Crystal & Symmetry & System & Functional & Remark & Result \\
\hline
coherent epitaxial film of Al₀.₂₅Ga₀.₇₅N on the (0001) surface of GaN & - & N atom (bonded to 4 Ga at 1.93 to 1.97 Å; 4.2 Å from the defect's centre; 1.6 Å into the GaN from the interface at the Ga face (0001) of GaN) at an N vacancy with added H (charge 0; 0.9 Å into the GaN from the interface at the Ga face (0001) of GaN) in a stack & r2SCAN ΔSCF on HSE06 geometries & atoms' shifts narrowly missed their lab check; one small model of the interface; the alloy is an ordered stand-in & E_B(N 1s) − ⟨E_B⟩(N 1s inside defect-free GaN) -0.19 eV \\
wurtzite GaN & P63mc & Sc on Ga's site next to interstitial F, charge 0, spin 1/2, about Cs symmetry, nucleus: Sc with 1 F at 1.94 Å and 4 N at 2.04 to 2.46 Å, part of the defect, 3.12 Å from the atom with the most spin & DD-PBE0 on HSE06 geometries & this charge is never the stable one & spin density integrated over the atom's Voronoi cell -0.001 electrons \\
As dangling bond backed by one each of As, Ga and In, with a SH group added, near the interface of Al₂O₃ on As-terminated In₀.₅Ga₀.₅As(001) & - & site in In₀.₅Ga₀.₅As, distance to interface 2 = 1.3 Å, lower (001) face with As termination, next to Al₂O₃ & hybrid DFT (HSE06) & one site in one model; the passivant doesn't stay bonded at the defect; the defect moves or rebonds away from this site; its depth differs with its charge; this method missed its lab check & isotropic HFCC (75As) of the atom with the largest spin population, charge state -1 82.4 MHz \\
gaseous SOBr2 & - & name: thionyl bromide & binary-encounter-Bethe (BEB) theory on G0W0 levels//ωB97X-D3(BJ) & not checked against measurements & 12 eV total electron ionisation (EI) cross-section 0.421 Å²; 15 eV total electron ionisation (EI) cross-section 2.25 Å²; 20 eV total electron ionisation (EI) cross-section 5.24 Å²; 30 eV total electron ionisation (EI) cross-section 9.24 Å²; 50 eV total electron ionisation (EI) cross-section 12.3 Å²; 70 eV total electron ionisation (EI) cross-section 12.8 Å² \\